DFT results

gamma-nitrogen (N) | HSE06+D3 (remark: doubtful: two programs disagree under rVV10) | mean atomic volume 21 Å3/atom